Computed values

Compound	Symmetry	System	Theory	Surface energy σ [J m⁻²]
tetragonal ZrTiC2	P4/mmm, #123	(110)-oriented surface, 9.1 Å film	DFT (PBE)	1.5